Computed values

With HSE06@PBE, we obtain for AgBiO₂ (Pmc2₁) a theoretical Eg of 1.62 eV.

Calculations on ScIn₃O₆ (R3̄) with DFT (PBE) yield a ΔE vs. R3 order of -6.273 meV per atom.

With DFT-LDA, we obtain for LiNbO₃ (Pna2₁) (remark: doubtful: it includes the strain energy of another functional's geometry) an energy difference ΔE with respect to the Pm3̄m phase of -161.9 meV per atom.

With RPBE, we obtain for a 2D sheet of PbO an ionisation energy of 4.31 eV.

Calculations on In3AlGa2P6 (P31m) (+1% biaxial strain in the (0001) plane) with DFT (PBEsol) yield a mean atomic volume of 23.1 Å^3/atom.

Calculations on a 2D sheet of H₂FeO₂ (+0.5% in-plane biaxial strain) with r2SCAN meta-GGA yield an ionisation energy of 1.30 eV.

With DFT (PBEsol), we obtain for TiTa (P3m1) a mean atomic volume of 17.4 Å^3/atom.

Calculations on CuGaS₂ (P6₃/mmc) with DFT (PBE) yield an electron effective mass of 0.30 m₀. Measurements on CuGaS2 (I-42d) find an electron mass of 0.13 m_e (phase-shift-difference).

With MACE-MPA-0 (machine-learned potential), we obtain for ZnGeO2 (P4/nmm) (remark: doubtful: it includes the strain energy of another functional's geometry) a ΔHf of -1.16 eV atom⁻¹.

With DFT-LDA, we obtain for a 2D sheet of Zr₃S₂Se₄ a CBM depth below vacuum of 5.41 eV.

Calculations on MgNi₂O₃ (P3̄m1) with rigid-ion Morse (force field) yield a mean atomic volume of 9.3 Å^3/atom.

Calculations on Cs₂CuAsBr₆ (P4/mmm) with WC (remark: doubtful) yield a near-Fermi-level density of states (DOS, window half-width ≈ 0.2 eV) of 0.171 states/eV per atom.